{"compound": "monoclinic hafnium dioxide", "system": "C_O center, C1-symmetric defect at the 3-fold O site, q = +3", "method": "HSE06 at r2SCAN's lattice", "average distance between the defect C atom and 2 neighboring O atoms [Å]": 1.388}
{"compound": "the intermediate in the aqueous cleavage of the Ga-O bond of Ga(OH)2(H2O)-OGa(OH)2(H2O) (a cluster model of Ga2O3) by Cl⁻", "system": "3 further explicit waters, etchant at 1 mol/L, a path on which the metal first binds the new group; at this point: with the bond whole and a new group other than water on the metal", "method": "B3LYP-D4/C-PCM", "distance between the central Ga and the leaving O [Å]": 1.897, "Ga–Cl bond distance (new bond) [Å]": 2.218, "angle between the newly bound group and the leaving group at the reaction center [deg]": 109}
{"compound": "ligand redistribution GaF3(g) + SiH2Cl2(g) → GaClF2(g) + SiH2ClF(g)", "method": "ωB97M-V//ωB97X-D3(BJ)", "remark": "not checked against measurements", "enthalpic barrier at 298 K from infinitely separated reactants along the singlet reaction path [kJ mol⁻¹]": -35.4}
{"compound": "A15 V3Si", "space_group": "Pm-3n", "method": "r2SCAN+rVV10//rev-vdW-DF2", "heat of formation at 298 K from harmonic phonons [eV per atom]": -0.521}
{"compound": "O-doped wurtzite Al0.67Sc0.33N with O on 6.25% of anion sites and charge-compensating vacancies on 2.08% of cation sites", "system": "fully relaxed, single Al31Sc16N45O3 SQS, single domain", "method": "PBEsol", "remark": "not checked against measurements", "stress-form piezoelectric constant (e33) [C/m2]": 2.51, "stress-form piezoelectric constant (e31) [C/m2]": -0.69, "stress-form piezoelectric constant (e15) [C/m2]": -0.25, "thin-film piezoelectric stress constant e31,f (clamped) [C/m2]": -2.39}
{"compound": "P63mc phase of GaN incorporating 2.7×10²¹ Be atoms per cm³ in place of 6.25% of its Ga atoms", "system": "periodic neutral impurities, r2SCAN lattice of the undoped host, spin-orbit coupling neglected", "method": "LAK on r2SCAN geometries", "remark": "not checked against measurements", "change in VBM energy due to doping, with the host atom cores as reference [eV]": 0.149, "spectral weight retained by the valence band edge [%]": 92, "fraction of the valence band edge state on beryllium [%]": 0.9, "ΔE_C on doping (host-core aligned) [eV]": 0.172, "Bloch character retained by the conduction band edge [%]": 99, "beryllium character of the conduction band edge [%]": 0.9}
{"compound": "interstitial H near the interface of HfO2/SiO2 on Si(110)", "system": "1.7 Å into the amorphous SiO2 from interface 4, the lower (110) face of Si against SiO2, bonded to 1 O at charge +1, bonded to 2 Hf at charge -1", "method": "r²SCAN", "remark": "one site in one model; one charge is only metastable; the H stays a proton, with its electrons on the stack's own atoms; a charge may be bound only by the small cell; its depth differs with its charge; the same calculation in HSE06 missed its lab check", "0/-1 trap level above the silicon valence band edge [eV]": -0.06}
{"compound": "gas-phase dissociative electron attachment e⁻ + IrCp(CO)(py) → IrCp(CO)⁻ + pyridine", "system": "py: pyridine", "method": "r2SCAN-D4//ωB97X-D3(BJ)", "remark": "not checked against measurements", "0 K thermochemical threshold energy [eV]": 0.24}
{"compound": "iron–cesium neutral-atom pair in isolation", "system": "energies in the center-of-mass system, collision at zero impact parameter, lowest state found", "method": "scalar-relativistic ωB97M-V", "remark": "not checked against measurements", "r_min(E = 1 eV) [Å]": 2.208, "r_min(E = 3 eV) [Å]": 1.953, "r_min(E = 10 eV) [Å]": 1.646, "r_min(E = 30 eV) [Å]": 1.381, "r_min(E = 100 eV) [Å]": 1.100, "r_min(E = 300 eV) [Å]": 0.866}
{"compound": "Ge-Si bond breaking by HF2⁻(aq) in SiGe modeled as a GeH3-SiH3 cluster", "system": "adduct-free direct pathway, 1 M etchant, 3 added explicit waters", "method": "LC-ωPBE-D3(BJ)/SMD//B3LYP-D4", "remark": "this method missed its lab check; the change with temperature is unreliable; ωB97M-V's barriers for Ge and SiGe are far above those from measured etch rates", "common logarithm of the transition-state theory (TST) rate per bond per second in 1 molar etchant at 80 °C": -14.3}
{"compound": "beta-silicon nitride", "space_group": "P63/m, no. 176", "system": "H_i–Ti_Si complex, charge 0, spin 1/2, about Cs symmetry, nucleus: N with 2 Si at 1.67 Å and 1 Ti at 1.91 Å, 1.91 Å from the atom with the most spin", "method": "HSE06", "p-orbital spin population in the atom's PAW sphere [electrons]": -0.003}
{"compound": "HfO2:Sn (Pca2₁, Sn on 6.25% of cation sites)", "system": "ε_biax = 0%, (111) film, one Hf30Sn2O64 SQS, monodomain, axes: 1 long, 3 along P (P = 0 in fluorite)", "method": "LDA", "remark": "not checked against measurements", "stress-form piezoelectric constant (e33) [C/m2]": -1.62, "stress-form piezoelectric constant (e31) [C/m2]": -1.54, "stress-form piezoelectric constant (e32) [C/m2]": -1.43, "stress-form piezoelectric constant (e15) [C/m2]": -0.21, "stress-form piezoelectric constant (e24) [C/m2]": 0.64}
{"compound": "the first transition state in the aqueous cleavage of the Si-O bond of Si(CH=CH2)(OH)2-OSiH3 (a cluster model of a low-k film or a silane's monolayer) by water", "system": "3 further explicit waters, in pure water, associative path; at this point: Si-O forms and 2 H transfers", "method": "ωB97M-V/SMD//B3LYP-D4", "Wiberg index of the scissile Si–O bond to the leaving group": 0.52, "charge of the central Si in Knizia's intrinsic atomic orbital scheme [e]": 1.76, "net atomic charge of the leaving O from IAO population analysis [e]": -1.04, "forming-bond Si–O Wiberg index": 0.51}
{"compound": "polar Pca2₁ Hf0.5Zr0.5O2 containing Ca on 3.12% of cation sites together with compensating O-site vacancies on 1.56% of O sites", "system": "(001) epitaxial film, biaxial strain of +3%, alloy modelled by one Zr16Hf15CaO63 SQS, spatially uniform switching by oxygen transit through the metal planes, via Pbcm", "method": "PBEsol", "remark": "not checked against measurements", "activation barrier for ferroelectric switching [meV per formula unit]": 157.4, "E_reversed − E_initial (dopants fixed in place) [meV per formula unit]": 0.7, "P_s = ΔP/2 along the c axis [μC cm⁻²]": 71.0}
{"compound": "MoCl5* → MoCl4* + Cl* on the Si-terminated tetragonal MoSi2(112) surface", "method": "RPBE//rev-vdW-DF2", "remark": "this method puts whole depositions too far uphill", "ΔE_rxn (species adsorbed separately) [eV]": -0.71}
{"compound": "amorphous In-Ga-Zn-O (In:Ga:Zn = 2:2:1)", "system": "O atom (bonded to 2 In and 1 Ga; 3.85 Å from the defect) at interstitial H (charge +1; as a hydroxyl; nearest metals Ga at 2.3 Å, Ga at 2.5 Å, Zn at 2.6 Å, In at 2.7 Å and Zn at 3.2 Å)", "method": "r²SCAN", "remark": "such values missed their lab check; a learned potential made the glass", "C_Q(¹⁷O) [MHz]": 3.64, "EFG tensor asymmetry": 0.67}
{"compound": "tetragonal (P42/nmc) ZrO2 with Mn on 9.38% of the cation sites and compensating vacancies on 4.69% of the O sites", "system": "stress-free, one quasi-random Zr29Mn3O61 cell", "method": "HSE06 on r2SCAN+rVV10 geometries", "remark": "not checked against measurements; a more distorted form of the stress-free polar phase is lower; an electronic state is unsure", "E_HOMO − E_HOMO(polar Pca2_1 phase), anion-aligned [eV]": 0.01, "CBM position referenced to the CBM of the polar Pca21 phase, using anion alignment [eV]": 0.32}
{"compound": "gas-phase reaction Y(OEt)3 → YH(OEt)2 + MeCHO", "method": "transition-state theory on ωB97M(2)//PBE0-D3(BJ)", "remark": "not checked against measurements; the saddle lies below the separated products", "log10 of the high-pressure-limit rate constant in s⁻¹ at 200 °C": -7.8, "log10 of the high-pressure-limit rate constant in s⁻¹ at 300 °C": -3.1, "log10 of the high-pressure-limit rate constant in s⁻¹ at 400 °C": 0.3}
{"compound": "rutile titania", "space_group": "P42/mnm, no. 136", "system": "La_Ti center, chemical potentials referenced to the elemental phases", "method": "rev-vdW-DF2 with HSE06 band edges", "remark": "not converged with the cell's size; not checked against measurements", "formation energy with the Fermi level at midgap [eV]": 2.19, "preferred defect charge q with the electron chemical potential at mid-gap [e]": -1}
{"compound": "gaseous GaCl3(C2H4)", "system": "name: trichloro(ethylene)gallium", "method": "B2GP-PLYP-D3(BJ)//ωB97X-D3(BJ)", "remark": "not checked against measurements; DFT may falsely share the charge between the ion's pieces", "AIE (cation is a loosely bound fragment complex) [eV]": 9.96}
{"compound": "antipolar Pbca polymorph of Hf0.5Zr0.5O2 containing 3.12% tantalum in its cation sublattice and 1.56% nitrogen in its anion sublattice", "system": "zero stress, one Zr16Hf15TaO63N special quasirandom structure (SQS)", "method": "PBEsol", "remark": "not checked against measurements", "shortest cell edge in the pseudocubic setting [Å]": 5.003, "middle pseudocubic lattice parameter [Å]": 5.058, "longest pseudocubic lattice constant [Å]": 5.229}
{"compound": "IGZO", "space_group": "P2/m, no. 10", "system": "Si_Ga–Li_Zn complex, cation-ordered structure, lowest-energy configuration for each charge state", "method": "HSE06", "remark": "not checked against measurements", "Ω_rel at q = 0 [Å³]": -4.6, "formation energy sensitivity to equibiaxial tensile strain in the (001) plane for the defect with charge 0, ∂E_form/∂ε [meV/%]": 108, "strain derivative of the defect formation energy under uniaxial tension along [100], charge state 0 [meV/%]": 12}
{"compound": "ruthenium metal", "space_group": "P63/mmc, no. 194", "system": "interstitial P (P_i) diffusion, slowest diffusion direction, parallel to the (001) plane", "method": "RPBE + harmonic transition-state theory on rescaled r2SCAN geometries and vibrations", "remark": "not checked against measurements; the small cell strains the interstitial, raising its energy; the small cell strains the saddle, raising its energy; most of the impurity would be trapped at vacancies, so a measured diffusivity would be lower", "common logarithm of the diffusion constant in m² s⁻¹ at 100 °C": -19.2, "common logarithm of the diffusion constant in m² s⁻¹ at 400 °C": -13.4, "common logarithm of the diffusion constant in m² s⁻¹ at 800 °C": -10.6, "diffusion activation energy Q (from the slope of the Arrhenius plot at 400 °C) [eV]": 0.97, "common logarithm of the diffusion frequency factor D₀ in m²/s at 400 °C": -6.1}
{"compound": "interstitial H in the near-interface region of a pseudomorphic Al0.25Ga0.75N/GaN(0001) heterostructure", "system": "Al0.25Ga0.75N on N-face GaN(000-1), interface 2, 2.5 Å deep in the GaN, 1 N neighbours for q = +1, 3 Ga for q = -1", "method": "r²SCAN", "remark": "one site in one model; the same calculation in HSE06 missed its lab check", "E_t − E_v (+1/-1), GaN [eV]": 2.25}
{"compound": "rutile SnO2", "space_group": "P42/mnm", "system": "Zn on Sn's site", "method": "r2SCAN with HSE06 band edges", "highest stable charge state [e]": 1, "minimum stable charge q_min [e]": -2}
{"compound": "stack of amorphous HfO2 between W(110) electrodes with 6.2 extra O atoms/nm²", "system": "interface-2", "method": "LAK", "remark": "one small model of the interface; the same calculation in HSE06 failed its lab check", "Φ_Bn = E_C(oxide) − E_F(metal) [eV]": 1.02}
{"compound": "O-doped wurtzite Al0.75Sc0.25N with O on 6.25% of anion sites and charge-compensating vacancies on 2.08% of cation sites", "system": "film orientation (0001), -3% biaxial strain, single quasi-random Al35Sc12N45O3 supercell, mono-domain", "method": "LDA", "remark": "the same calculation in r2SCAN+rVV10 missed its lab check", "piezoelectric charge constant d33,f of a clamped film, perpendicular to the film plane [pm/V]": 4.71}
{"compound": "aqueous conversion of [Hf(C3H6NO2)(OH)3(H2O)] (distorted octahedral, singlet, ligand bound by 1 amine N and 1 carboxyl O) to [Hf(C3H7NO2)(OH)4(H2O)] (octahedral, singlet, ligand bound by 1 carboxyl O, protonated at amine N)", "system": "balanced by liquid water; ligand, in any protonation state: β-alaninate", "method": "r2SCAN-D4/SMD//B3LYP-D4 with no outer waters", "remark": "not checked against measurements", "ΔG⦵ at 25 °C [kJ mol⁻¹]": -3.2}
{"compound": "Sc(cyclo[CCHCHCHCH])(Me-amd)Cp adsorbed on Al/Sc-terminated Al3Sc(111)", "system": "Me-amd: N,N'-dimethylacetamidinate", "method": "optB88-vdW//rev-vdW-DF2", "remark": "the same calculation in rev-vdW-DF2 missed its lab check", "energy of formation from Sc(s), CH4(g), NH3(g) and H2(g) [eV]": 10.16}
{"compound": "amorphous GaZnO_x (Ga/Zn = 2/1)", "system": "O atom (bonded to 1 Ga and 2 Zn at 1.81 to 2.01 Å), melt-quench model no. 2, without defects", "method": "HSE06 on r2SCAN geometries", "remark": "such values missed their lab check; a learned potential made the glass", "C_Q(¹⁷O) [MHz]": 3.50}
{"compound": "gaseous Rh(C5Me5)(CO)2⁻", "system": "doublet, anion of: dicarbonyl(pentamethylcyclopentadienyl)rhodium", "method": "ωB97X-D3(BJ)", "zero-point vibrational energy (ZPVE) [eV]": 6.408}
{"compound": "clean W(110) surface versus an a-SiO2 surface with 4.1 OH groups per nm²", "system": "initial uptake of (cyclopentadienyl)trimethoxohafnium after the inhibitor (dimethylamino)trimethylsilane (100 Pa; a full layer wherever it stays), p_precursor = 10 Pa", "method": "transition-state theory on r2SCAN+rVV10 (no better than guessing on published processes)", "remark": "this method missed its lab check on sticking probabilities; first steps on ideal surfaces, not a film's selectivity; one patch of a glass that a learned potential made; the slab has a lower form; this approach missed its lab check on selectivity; uptake on SiO2 is rough; uptake on W(110) is rough", "orders of magnitude by which uptake on W(110) is faster than on SiO2 at 150 °C": 5.3, "orders of magnitude by which uptake on W(110) is faster than on SiO2 at 250 °C": 4.3}